HSE06 hybrid DFT gives missing N atom near the interface of a Si₄O₅N₂ film on Si(001) (0.6 Å from interface 1 into the Si, bonded to 3 Si atoms) (remark: one site in one model; the carrier is trapped on other atoms nearby; this method missed its lab check) a Fermi level above the amorphous Si₄O₅N₂ VBM at which charge states 0 and -1 have equal formation energy of 2.92 eV and a trap level (0/-1) below EC of a-Si₄O₅N₂ of 3.08 eV.